Task: estimate the DFT-LDA result for CoPt3Al12 (space group P4/mmm) ((001) plane strained biaxially by -2.25%).
Answer: density of states within about 0.4 eV of the Fermi energy 0.406 states/eV per atom

Task: estimate the DFT (r2SCAN) result for Pd10Au2In3Bi (space group Pmmm).
Answer: density of states within about 0.4 eV of the Fermi energy 0.306 states/eV per atom

Q: What does DFT (r2SCAN) give for FeZn13 (space group C2/m) (+2.4% (001) biaxial strain, out-of-plane dimension fixed)?
A: The density of states within about 0.4 eV of the Fermi energy is 0.279 states/eV per atom and the average in-plane stress (tensile positive) is 4.970 GPa.

Task: estimate the DFT (r2SCAN) result for TaNbMo12 (space group R-3) (+1.5% (0001) biaxial strain, out-of-plane dimension fixed).
Answer: density of states within about 0.4 eV of the Fermi energy 0.526 states/eV per atom and average in-plane stress (tensile positive) 8.161 GPa

Q: What does vdW-DF-cx give for Y4CoIrPd (space group P2/m)?
A: The density of states within about 0.4 eV of the Fermi energy is 0.594 states/eV per atom.

Q: What does LDA (VWN) give for Ag3Cu3Pt (space group Cmcm)?
A: The density of states within about 0.4 eV of the Fermi energy is 0.304 states/eV per atom.

Q: What does vdW-DF give for Pd3Bi2Se2 (space group C2/m) (-0.75% uniaxial strain along [001])?
A: The density of states within about 0.4 eV of the Fermi energy is 0.382 states/eV per atom, the strain energy per atom is 0.187 meV/atom and the applied uniaxial stress (σ > 0 for tension) is -0.312 GPa.

Task: estimate the vdW-DF-cx result for MgCoNi3O8 (space group R-3m) ((11-20) plane strained biaxially by +3%).
Answer: density of states within about 0.4 eV of the Fermi energy 0.697 states/eV per atom

Task: estimate the optB86b-vdW result for MnFe4Pt3Ni4 (space group Pmmm).
Answer: density of states within about 0.4 eV of the Fermi energy 0.946 states/eV per atom, spin polarisation near the Fermi level -44.38 % and highest spin magnetic moment among all atomic sites 3.315 μ_B

Task: estimate the AM05 result for PtPd3Fe4 (space group I4/mmm) (FM).
Answer: density of states within about 0.4 eV of the Fermi energy 0.742 states/eV per atom, spin polarisation near the Fermi level -54.78 % and highest spin magnetic moment among all atomic sites 2.925 μ_B

Task: estimate the DFT (PBEsol) result for Ge3Sn4C5 (space group P3m1).
Answer: density of states within about 0.4 eV of the Fermi energy 0.245 states/eV per atom

Task: estimate the DFT (r2SCAN) result for WMoRuCo5 (space group C2) (-1.6% [010] uniaxial strain).
Answer: density of states within about 0.4 eV of the Fermi energy 0.839 states/eV per atom, strain energy per atom 4.088 meV/atom and applied uniaxial stress (σ > 0 for tension) -7.035 GPa